Simulation summary

With DFT-PBEsol, we obtain for MgPb3S2Se2 (space group R3m) an elastic constant C33 of 90.29 GPa, an elastic constant C44 of 43.57 GPa, a Poisson's ratio (Hill average) of 0.286, a longitudinal speed of sound in a polycrystal of 3.709 km/s, a transverse speed of sound in a polycrystal of 2.031 km/s and an elastic Debye temperature of 230.7 K. Calculations on tetragonal K2MgSnTe4 (space group I-42m) with DFT-PBEsol yield an elastic constant C33 of 51.19 GPa, an elastic constant C44 of 10.07 GPa, a Poisson's ratio (Hill average) of 0.252, a longitudinal speed of sound in a polycrystal of 2.741 km/s, a transverse speed of sound in a polycrystal of 1.578 km/s and an elastic Debye temperature of 162.9 K. Calculations on VCo2Ga3 (space group P4/mmm) with DFT-r2SCAN yield an elastic constant C33 of 227.9 GPa, an elastic constant C44 of 130.4 GPa, a Poisson's ratio (Hill average) of 0.296, a longitudinal speed of sound in a polycrystal of 5.948 km/s, a transverse speed of sound in a polycrystal of 3.200 km/s and an elastic Debye temperature of 461.1 K. With DFT-PBEsol, we obtain for hexagonal ZrRuAl (space group P-62m) an elastic constant C33 of 206.8 GPa, an elastic constant C44 of 74.86 GPa, a Poisson's ratio (Hill average) of 0.345, a longitudinal speed of sound in a polycrystal of 5.737 km/s, a transverse speed of sound in a polycrystal of 2.794 km/s and an elastic Debye temperature of 365.9 K. Calculations on SrPt3Ga4 (space group P4/mmm) with HISS yield an elastic constant C33 of 140.6 GPa, an elastic constant C44 of 26.03 GPa and a Poisson's ratio (Hill average) of 0.398. With DFT-r2SCAN, we obtain for rhombohedral Ga2CrAlO6 (space group R3) an elastic constant C33 of 388.6 GPa, an elastic constant C44 of 116.3 GPa, a highest zone-centre vibration of the computed cell of 711.1 cm⁻¹, a largest spin moment on one atom of 2.564 μB, an orbital moment of the most magnetic element of -0.023 μB and a Poisson's ratio (Hill average) of 0.283. With DFT-HSE06, we obtain for wurtzite InAs an elastic constant C33 of 115.4 GPa, an elastic constant C44 of 24.67 GPa, a Poisson's ratio (Hill average) of 0.282, a longitudinal speed of sound in a polycrystal of 4.192 km/s, a transverse speed of sound in a polycrystal of 2.309 km/s and an elastic Debye temperature of 250.9 K. As measured, InAs (F-43m) has a Poisson's ratio of 0.3, a longitudinal speed of sound of 4.2 km/s and a transverse speed of sound of 2.35 km/s. As measured, InAs (zincblende, F-43m) has a Debye temperature of 250.9 K (0 K, calorimetric). With DFT-PBEsol, we obtain for trigonal BaLa2Co (space group P-3m1) an elastic constant C33 of 30.48 GPa, an elastic constant C44 of 7.89 GPa, a Poisson's ratio (Hill average) of 0.308, a longitudinal speed of sound in a polycrystal of 2.478 km/s, a transverse speed of sound in a polycrystal of 1.306 km/s and an elastic Debye temperature of 133.6 K. With DFT-PBEsol, we obtain for MgZr2Ti (space group P4/mmm) an elastic constant C33 of 95.09 GPa, an elastic constant C44 of 53.12 GPa, a Poisson's ratio (Hill average) of 0.296, a longitudinal speed of sound in a polycrystal of 5.015 km/s, a transverse speed of sound in a polycrystal of 2.700 km/s and an elastic Debye temperature of 325.8 K. With HSEsol, we obtain for rhombohedral Ba8Pt3S (space group R-3m) an elastic constant C33 of 21.11 GPa, an elastic constant C44 of 3.51 GPa and a Poisson's ratio (Hill average) of 0.317. With DFT-PBEsol, we obtain for tetragonal V5Al4 (space group I4/mmm) an elastic constant C33 of 195.3 GPa, an elastic constant C44 of 128.7 GPa, a Poisson's ratio (Hill average) of 0.271, a longitudinal speed of sound in a polycrystal of 7.316 km/s, a transverse speed of sound in a polycrystal of 4.099 km/s and an elastic Debye temperature of 564.6 K. With DFT-PBEsol, we obtain for tetragonal Mn4Al3 (space group I4/mmm) an elastic constant C33 of 231.7 GPa, an elastic constant C44 of 189.8 GPa, a Poisson's ratio (Hill average) of 0.238, a longitudinal speed of sound in a polycrystal of 7.586 km/s, a transverse speed of sound in a polycrystal of 4.446 km/s and an elastic Debye temperature of 646.2 K.